Computed values

Compound & System & Theory & Remark & Result \\
\hline
elementary step CHC(O)CC(O)O* + * → CC(O)CC(O)O* + H* on Ir(100) & - & harmonic transition-state theory on optB88-vdW//rev-vdW-DF2 & the same calculation in rev-vdW-DF2 missed its lab check on barriers & log10 of the forward rate constant in s⁻¹ (200 °C) 3.6; log10 of the forward rate constant in s⁻¹ (300 °C) 5.3; log10 of the forward rate constant in s⁻¹ (400 °C) 6.5; log10 of the backward rate constant in s⁻¹ (300 °C, per site at unit coverages) 6.6 \\
reaction Mo((CH3)3CN)2Cl2* → Mo(CH3C(CH2)(CH3)N)((CH3)3CN)Cl2* + H* on Mo(110) precovered with 9.1 CO per nm² & surface cell area 1.75 nm² & harmonic transition-state theory on rev-vdW-DF2 & this method missed its lab check on clean surfaces' barriers; the surface itself rearranges; the layer rearranges into a higher form than its reference, and a lower one may exist; it may split as it lands; a ligand has nearly left the adsorbed molecule; may be too fast, as any rise to the separated fragments isn't counted & log10 of the forward rate constant in s⁻¹ (200 °C) 5.8; log10 of the forward rate constant in s⁻¹ (300 °C) 7.1; log10 of the forward rate constant in s⁻¹ (400 °C) 8.0 \\